triclinic MgFeP2O7 (P-1, #2)
functional: r2SCAN+U
elastic constant (C44): 48.8 GPa
elastic constant (C55): 65.3 GPa
elastic constant (C66): 75.3 GPa
elastic constant (C14): 2.6 GPa
elastic constant (C15): 28.1 GPa
elastic constant (C16): -6.0 GPa

monoclinic Ba6Au3Ge (P2_1/m, #11)
functional: r²SCAN
mean Bader basin volume (Ba): 35.5 Å³
mean Bader basin volume (Au): 49.3 Å³
mean Bader basin volume (Ge): 50.4 Å³

orthorhombic Fe3Pd3Pt2 (Pmmm, #47)
functional: r²SCAN
states at Fermi level with spin-orbit coupling: 0.56 per eV per atom

NaBa3BiO6 (R-3c)
functional: r²SCAN
elastic constant (C11): 140 GPa
elastic constant (C12): 64.0 GPa
elastic constant (C13): 45.8 GPa
elastic constant (C33): 149 GPa
elastic constant (C44): 37.0 GPa
elastic constant (C14): -1.1 GPa

PdVSe4 (C2/m)
functional: r2SCAN+rVV10
states at the Fermi level: 0.36 per eV per atom

tetragonal LaScZrIr2 (I-4m2, #119)
functional: r²SCAN
electrons per atom (filled shells, La 5d): 2.1
band centre from the Fermi level (filled shells, La 5d): -2.45 eV
electrons per atom (filled shells, La 4f): 0.2
band centre from the Fermi level (filled shells, La 4f): -2.11 eV
electrons per atom (filled shells, Sc 3d): 1.8
band centre from the Fermi level (filled shells, Sc 3d): -2.21 eV

C7H6BFO3 (P-1)
functional: r2SCAN+rVV10
electron effective mass: 10.00 electron masses

Sc5Ru3 (P4/mmm)
functional: r²SCAN
unscreened plasma energy of free electrons: 3.59 eV
least unscreened plasma energy over polarisations: 3.37 eV
lowest plasmon: 12.52 eV
sunlight absorbed by an opaque piece: 46 %
daylight through a 10 nm film: 32 %
width of hyperbolic range: 0.00 eV

orthorhombic strontium nitrate (Fdd2, #43)
functional: r²SCAN
computed band gap: 3.92 eV

orthorhombic Cs3InI4 (Cmmm, #65)
functional: r2SCAN+rVV10
hole mass (along c): 3.2 m_e
hole mass (along b): 3.5 m_e
hole mass (along a): 4.3 m_e

triclinic MoSe6ICl6 (P-1, #2)
functional: r2SCAN+U+rVV10
magnetic moment: 0.07 μB per atom

tetragonal GdBi3O4Br4 (P4mm, #99)
functional: r2SCAN+rVV10
mean spins with what they induce (Gd): 7 μB

hexagonal CaPt4Ga6 (P-6m2, #187)
functional: r²SCAN
states at the Fermi level per eV per atom of its element (Ca 3d): 0.24
states at the Fermi level per eV per atom of its element (Pt 5d): 0.23
states at the Fermi level per eV per atom of its element (Ga 4s): 0.090
states at the Fermi level per eV per atom of its element (Ga 4p): 0.31

monoclinic La3Ge2S8Cl (C2/c, #15)
functional: r²SCAN
formation energy: -1.68 eV per atom

monoclinic Sc4Sb3 (C2/m, #12), 121Sb Mössbauer resonance
functional: r²SCAN
mean isomer shift against InSb: 1.55 mm/s

orthorhombic Na2BeS2 (Ibam, #72)
functional: r²SCAN
nearest neighbours (Be–S): 2.14 Å
nearest neighbours (Na–S): 2.80 Å

hexagonal MgZnGa (P-6m2, #187)
functional: r²SCAN
electrons per atom (filled shells, Zn 3d): 10
band centre from the Fermi level (filled shells, Zn 3d): -7.92 eV
electrons per atom (filled shells, Ga 4s): 1.6
band centre from the Fermi level (filled shells, Ga 4s): -6.75 eV
electrons per atom (filled shells, Ga 4p): 3.4
band centre from the Fermi level (filled shells, Ga 4p): -3.21 eV

monoclinic La4Ni5Cu2 (P2/m, #10)
functional: r²SCAN
plasma frequency: 2.72 eV
rms Fermi velocity: 3.49 ×10⁵ m/s
resistivity times mean free path: 25.1 ×10⁻¹⁶ Ω m²
lowest plasma frequency: 2.38 eV
highest plasma frequency: 2.91 eV
resistivity times mean free path along best axis: 20.2 ×10⁻¹⁶ Ω m²

LiCa2YSe4 (P2/m)
functional: r2SCAN shifted to the HSE06 gap
refractive index at long wavelengths: 2.35
electronic permittivity: 5.54
refractive index at 589 nm: 2.50
birefringence at long wavelengths: 0.066
birefringence at 589 nm: 0.084
onset of direct absorption at 1 per μm: 3.37 eV

monoclinic AgAu4Sn (C2/m, #12)
functional: r²SCAN
shear modulus: 11.9 GPa
Young's modulus: 34.3 GPa
Poisson ratio: 0.45
density: 15.2 g/cm³
hydrostatic bulk modulus: 105 GPa
universal anisotropy index: 4.9

orthorhombic SbSe (Imm2, #44)
functional: r2SCAN+rVV10
interband ε2 (3 eV): 23
interband ε2 (5 eV): 6.0

Y2MgNiO6 (R-3)
functional: r2SCAN+U
bulk modulus: 164 GPa

monoclinic BiMoS (C2/m, #12)
functional: r2SCAN+rVV10
unscreened plasma energy of free electrons: 3.43 eV
least unscreened plasma energy over polarisations: 2.27 eV
lowest plasmon: 19.48 eV
sunlight absorbed by an opaque piece: 53 %
daylight through a 10 nm film: 23 %
width of hyperbolic range: 0.17 eV

tetragonal BaCu2GaSn (P4/nmm, #129)
functional: r²SCAN
states at the Fermi level: 0.49 per eV per atom